Computed values

Q: What does DFT (r2SCAN) give for the Ti₂Cr (101) surface (space group I4/mmm) (5.8 Å film)?
A: The workfunction is 3.37 eV.